{"formula": "amorphous SiO2 surface bearing 4.1 OH groups per nm²", "case": "reaction [CHO2]* + HfCp(NMe2)3 → NMe2* + [CHO2]Hf(C5H5)(NMe2)2 (HfCp(NMe2)3 = (cyclopentadienyl)tris(dimethylamido)hafnium) at a full inhibitor layer of HCOOH (bound by HCOOH + OH* → CHO2* + H2O; 4.1 per nm²), less one molecule per cell,, supercell area of 1.45 nm²", "xc": "r2SCAN+rVV10", "remark": "not checked against measurements; from a constrained structure, not a true saddle; one patch of a glass that a learned potential made; the slab has a lower form", "transition-state energy (relative to the separated reactants) [eV]": -0.44, "activation barrier (from the adsorbed state) [eV]": 0.62}